Calculated properties

Within HSE06, a Nb2S9(10-1) slab (P-1) (S-terminated, with S, S, S, S, S and 2 S beneath, from the bulk band edges) is found to have an ionization energy of 5.6 eV.
a CoGeTe(001) slab (Pbca) (Te-terminated, with Co beneath, from the bulk band edges) was studied in r2SCAN, where its ionization energy equals 5.0 eV.
a Sn3(P2O7)2(11-1) slab (P21/c) (O-terminated, with SnO, P and SnO beneath, from the bulk band edges) was studied in r2SCAN, where its ionization energy equals 7.2 eV.
The (001) surface of MgSe2 (Pnnm) (ending in MgSe2 over MgSe2, from the bulk band edges) was studied in r2SCAN, where its ionization energy equals 5.5 eV.
The (100) surface of C5H9Cl5MoNO2 (P21) (ending in H over H, half a plane of H, 2 C, half a plane of H, OH and Cl, from the bulk band edges) was studied in HSE06, where its ionization energy equals 6.3 eV.
a monoclinic ZnAs2(110) slab (terminated by 2 Zn, with As beneath, from the bulk band edges) was studied in HSE06, where its ionization energy equals 4.7 eV.
The (100) surface of Ba2P7Br (P21/m) (ending in Br over Ba and 2 P, from the bulk band edges) was studied in HSE06, where its ionization energy equals 5.4 eV.
Within HSE06, a Ba2NdBiO6(11-1) slab (C2/m) (Ba2O-terminated, with O beneath, from the bulk band edges) (remark: 4f levels left out) is found to have an ionization energy of 5.0 eV.
The (013) surface of BaSm2CoO5 (Immm) (ending in CoO over O, from the bulk band edges) was studied in r2SCAN+U (remark: 4f levels left out), where its ionization energy equals 4.3 eV.
Within r2SCAN, a Mg3HgS4(110) slab (P-43m) (MgHgS2-terminated, with Mg2S2 beneath, from the bulk band edges) is found to have an ionization energy of 6.7 eV.
a Ca3Al2As4(001) slab (C2/c) (terminated by a half-occupied layer of Ca, with Al beneath, from the bulk band edges) was studied in r2SCAN, where its ionization energy equals 3.8 eV.
an α-SrCN2(011) slab (Pnma) (N-terminated, with SrC beneath, from the bulk band edges) was studied in r2SCAN, where its ionization energy equals 4.8 eV.
Within HSE06, a ZrS(001) slab (I41md) (S-terminated, with Zr beneath, from the bulk band edges) is found to have an ionization energy of 4.4 eV.
a Ca3ZnO4(111) slab (P4/mmm) (CaO-terminated, with ZnO beneath, from the bulk band edges) was studied in HSE06, where its ionization energy equals 4.8 eV.
a Ga8As7P(110) slab (F-43m) (Ga4As4-terminated, with Ga4As3P beneath, from the bulk band edges) was studied in r2SCAN, where its ionization energy equals 5.2 eV.
Within HSE06, the (0001) facet of quartz (SiO2) (P3221) (O-terminated, with Si beneath, from the bulk band edges) is found to have an ionization energy of 11.4 eV. As measured, SiO2 (amorphous) has an ionisation energy of 9.4 eV.
The (10-11) surface of AgScSe2 (P-3m1) (ending in half a plane of Ag over Se, from the bulk band edges) was studied in r2SCAN, where its ionization energy equals 5.5 eV.
Within r2SCAN+U, the (110) surface of Na2UO2(BO3) (Cmcm) (ending in O over O, from the bulk band edges) is found to have an ionization energy of 4.9 eV.
The (001) surface of Ca2SiO4 (P21/c) (ending in O over 2 Ca, from the bulk band edges) was studied in HSE06, where its ionization energy equals 6.9 eV.
Within r2SCAN+rVV10, a KB5O7(OH)2·H2O(110) slab (P21/c) (H-terminated, with BO beneath, from the bulk band edges) is found to have an ionization energy of 7.4 eV.
The (001) facet of lisiguangite (BiCuPtS3) (Cu-terminated, with 2 S beneath, from the bulk band edges) was studied in r2SCAN, where its ionization energy equals 5.0 eV.
a Bi4SeS5(001) slab (C2/m) (terminated by a half-occupied layer of S, with S and Bi beneath, from the bulk band edges) was studied in r2SCAN+rVV10, where its ionization energy equals 6.0 eV.
a MgZn3O4(010) slab (Cm) (MgZn3O4-terminated, with MgZn3O4 beneath, from the bulk band edges) was studied in r2SCAN, where its ionization energy equals 6.0 eV.
Within r2SCAN+rVV10, a SmBr3(010) slab (Cmcm) (Br-terminated, with 2 Br beneath, from the bulk band edges) (remark: 4f levels left out) is found to have an ionization energy of 7.1 eV.
a Na2CdCl4(010) slab (Pbam) (Cl-terminated, with Na beneath, from the bulk band edges) was studied in HSE06, where its ionization energy equals 7.7 eV.
Within r2SCAN+rVV10, a C7H7LaN2O8(01-1) slab (P-1) (O-terminated, with H (out of HN), CH, O (out of HO), a half-occupied layer of C, CO, H (out of HO), N (out of HN), N and C beneath, from the bulk band edges) is found to have an ionization energy of 7.7 eV.
a BaBi2O6(010) slab (Fddd) (BaBi2O6-terminated, with BaBi2O6 beneath, from the bulk band edges) was studied in HSE06, where its ionization energy equals 7.5 eV.
Within r2SCAN+rVV10, the (201) facet of WO(P2O7) (C2/m) (O-terminated, with 2 O, P (out of OP), a half-occupied layer of W, O (out of OP), 2 O and O beneath, from the bulk band edges) is found to have an ionization energy of 7.9 eV.
The (001) surface of Pr3OsO7 (Cmcm) (ending in Pr2O3 over 2 O, from the bulk band edges) was studied in r2SCAN (remark: 4f levels left out), where its ionization energy equals 3.5 eV.
Within r2SCAN, a Na2OsO4(11-20) slab (P-62m) (terminated by 2 Na, with 2 O beneath, from the bulk band edges) is found to have an ionization energy of 3.5 eV.
Within r2SCAN+U, a Sr2MnSi2O7(110) slab (P-421m) (SiO-terminated, with 2 O beneath, from the bulk band edges) is found to have an ionization energy of 5.1 eV.
Within r2SCAN+U, a Ca2Fe3O8(010) slab (P-1) (O-terminated, with O and Fe beneath, from the bulk band edges) is found to have an ionization energy of 5.8 eV.